| compound | symmetry | case | method | remark | result |
|---|---|---|---|---|---|
| Ba2Pt4NiGe3 | P-4m2 | - | optB88-vdW | - | N(E) within ~0.4 eV of E_F 0.755 states/eV per atom |
| tetragonal HfRhCoIn | I-4m2 | Pd-for-Rh substitution (Pd_Rh), substituted fraction x = 1/8 | DFT-PBEsol | - | N(E) within ~0.4 eV of E_F 0.579 states/eV per atom; spin polarization P close to the Fermi level 0.71 %; net spin magnetisation per cell 0.372 μ_B; largest local magnetic moment (spin contribution) 1.052 μ_B |
| tetragonal Sc5CN4 | I4/m | - | DFT (r2SCAN) | - | N(E) within ~0.4 eV of E_F 0.283 states/eV per atom |
| beta-W | - | substitutional Ag impurity (Ag_W) (14-fold site), doped with 3.12% silver | DFT-PBEsol | - | N(E) within ~0.4 eV of E_F 0.477 states/eV per atom |
| Sr2CaAu2 | P4/mbm | Sc substituting for Ca, 1 in 6 | r2SCAN+SOC | - | N(E) within ~0.4 eV of E_F 0.623 states/eV per atom |
| monoclinic TaSe3 | P21/m | Au-for-Ta substitution (Au_Ta) (site 1 of 2), substituted fraction x = 1/12 | r2SCAN+SOC | - | N(E) within ~0.4 eV of E_F 0.240 states/eV per atom |
| tetragonal LaRhAl5 | P4/mmm | neutral H interstitial (H_i), 28-atom simulation cell | HSE12s | - | N(E) within ~0.4 eV of E_F 0.248 states/eV per atom |
| monoclinic Y8C4Bi | C2/m | neutral native Y interstitial (Y_i), 26-atom simulation cell | rMS-RPBEl | - | N(E) within ~0.4 eV of E_F 0.740 states/eV per atom |
| orthorhombic RuAgO3 | Pmmm | neutral O vacancy defect (Vac_O) (2-fold site), 30-atom simulation cell | hybrid DFT (HSE06) | - | N(E) within ~0.4 eV of E_F 0.303 states/eV per atom |
| tetragonal Nb2MoRu4Ag | P4/mmm | Cu-for-Ag substitution (Cu_Ag), substituted fraction x = 1/4 | DFT-PBEsol | - | N(E) within ~0.4 eV of E_F 0.747 states/eV per atom |
| tetragonal La2Pd3Ga4Sn | P-4m2 | - | DFT-PBEsol | - | N(E) within ~0.4 eV of E_F 0.550 states/eV per atom |
| La2AuGe | P4/mmm | - | HISS | - | N(E) within ~0.4 eV of E_F 0.630 states/eV per atom |
| monoclinic TaSi2C3 | Cm | neutral Ta vacancy defect (Vac_Ta) (site 1 of 2), 36-atom simulation cell | MN15-L | - | N(E) within ~0.4 eV of E_F 0.174 states/eV per atom |
| monoclinic Pt2SSe2Te | Pm | neutral Se vacancy defect (Vac_Se) (site 1 of 4), 24-atom simulation cell | DFT (r2SCAN) | - | N(E) within ~0.4 eV of E_F 0.296 states/eV per atom |
| trigonal Zr3SSe3Te2 | P3m1 | As-for-Te substitution (As_Te) (site 1 of 2), substituted fraction x = 1/8 | r2SCAN+SOC | - | N(E) within ~0.4 eV of E_F 0.195 states/eV per atom |
| trigonal ScHf3Al8 | P3m1 | - | DFT-PBEsol | - | N(E) within ~0.4 eV of E_F 0.416 states/eV per atom |
| Sc3Ge4 | Cmcm | - | DFT (r2SCAN) | - | N(E) within ~0.4 eV of E_F 0.333 states/eV per atom |
| monoclinic Ta2NbCN2 | Cm | - | v2-sregTM | - | N(E) within ~0.4 eV of E_F 0.423 states/eV per atom |
| Fe2Ni5 | R-3m | Au substituting for Ni (next to 12 Ni), 20% Au | DFT-PBEsol | - | N(E) within ~0.4 eV of E_F 1.138 states/eV per atom; spin polarization P close to the Fermi level -53.46 %; net spin magnetisation per cell 7.672 μ_B; largest local magnetic moment (spin contribution) 2.642 μ_B |
| Pd2SnTe3Se3 | Cm | neutral Pd vacancy (site 1 of 2), 27-atom cell | MS-B86bl | - | N(E) within ~0.4 eV of E_F 0.458 states/eV per atom |
| cubic Bi5Se8 | F-43m | P-for-Se substitution (P_Se) (4-fold site), doped with 12.5% phosphorus | DFT-PBEsol | doubtful: the average over energy may be far from the value at the Fermi level itself, and can even change the other way | N(E) within ~0.4 eV of E_F 0.486 states/eV per atom |
| hexagonal SrAgSi | P63/mmc | - | rev-vdW-DF2 | - | N(E) within ~0.4 eV of E_F 0.703 states/eV per atom |
| tetragonal AgInSn2 | P4/mmm | Cd-for-Ag substitution (Cd_Ag), substituted fraction x = 1/9 | rev-vdW-DF2 | doubtful | N(E) within ~0.4 eV of E_F 0.381 states/eV per atom |
| monoclinic Ca3Zn4 | C2/m | - | hybrid DFT (HSE06) | - | N(E) within ~0.4 eV of E_F 0.568 states/eV per atom |
| orthorhombic Pt5Cu2Ga | Pbam | Pd-for-Cu substitution (Pd_Cu), substituted fraction x = 1/8 | HSE12s | - | N(E) within ~0.4 eV of E_F 0.405 states/eV per atom |
| trigonal Ta3MoZn8 | P3m1 | neutral Zn vacancy defect (Vac_Zn) (site 3 of 4), 36-atom simulation cell | r2SCAN+SOC | - | N(E) within ~0.4 eV of E_F 0.437 states/eV per atom |
| orthorhombic Co2MgSi | Immm | - | r2SCAN+rVV10 | - | N(E) within ~0.4 eV of E_F 0.480 states/eV per atom |
| monoclinic Ti8AlC4 | C2/m | neutral native C interstitial (C_i), 26-atom simulation cell | hybrid DFT (HSE06) | - | N(E) within ~0.4 eV of E_F 0.360 states/eV per atom |
| La4Si3 | I-43d | Ca substituting for La, 6.25% Ca | MS0 | doubtful | N(E) within ~0.4 eV of E_F 0.533 states/eV per atom |
| trigonal SrLa3Al8 | P3m1 | Ga-for-Al substitution (Ga_Al) (site 1 of 4), substituted fraction x = 1/24 | AM05 | - | N(E) within ~0.4 eV of E_F 0.615 states/eV per atom |
| orthorhombic Ta2Rh3 | Fdd2 | neutral O interstitial (O_i), 30-atom simulation cell | r2SCAN+D3(BJ) | - | N(E) within ~0.4 eV of E_F 0.579 states/eV per atom |
| tetragonal Ni9Al3C | P4/mmm | Pb-for-Al substitution (Pb_Al) (site 1 of 2), doped with 8.33% lead | DFT (r2SCAN) | doubtful: the average over energy may be far from the value at the Fermi level itself, and can even change the other way | N(E) within ~0.4 eV of E_F 0.584 states/eV per atom |